Compound & Case & Theory & Remark & log10 k_f(200 °C) in s⁻¹ & log10 k_f(300 °C) in s⁻¹ & log10 k_f(400 °C) in s⁻¹ & log10 of the reverse rate constant in s⁻¹ at 300 °C, per site at unit coverages \\
\hline
the reaction CH2NH2* → CH2* + NH2* on Co(0001) & - & harmonic transition-state theory on RPBE//rev-vdW-DF2 & - & 3.4 & 5.1 & 6.3 & 3.3 \\
HCN* → CH* + N* on Rh(111) precovered with 2.0 CN/nm² & 1.01 nm² cell & harmonic transition-state theory on optB88-vdW//rev-vdW-DF2 & the same calculation in rev-vdW-DF2 missed its lab check on clean surfaces' barriers & 3.4 & 5.1 & 6.2 & -0.3 \\